Computed values

Tl2CdHfSe4 (I-42m) was studied in DFT (PBEsol), where its average volume per atom equals 27.0 Å³ per atom.
BaFe4S5 (C2/m) was studied in DFT (r2SCAN), where its average volume per atom equals 23.4 Å³ per atom.
CoMoTeO6 (P21212) was studied in DFT (PBE), where its calculated smallest direct gap equals 0.87 eV.
Within DFT (PBE), Ni3Rh4Cu (P-4m2) is found to have a volumetric mass density of 10.67 g cm⁻³, a decomposition energy ΔEd (compound minus competing phases) of 36 meV per atom, an E_coh per atom of 5.05 eV/atom and an electronic DOS g(EF) of 1.66 per eV per atom.
Within DFT (r2SCAN), BeAlON (P-3m1) is found to have an average volume per atom of 7.7 Å³ per atom.
Within the RPA on formation and cohesion (on PBEsol's orbitals), LaAuSn (P63/mmc) (remark: from white Sn) is found to have an E_f (RPA) of -0.88 eV/atom.
Within hybrid DFT (HSE06), RbDyS2 (R-3m) (remark: 4f levels left out) is found to have a calculated energy gap of 3.11 eV.
K2NaVO4 (I-4) was studied in DFT (r2SCAN), where its net magnetic moment μ equals 0.00 μB/atom.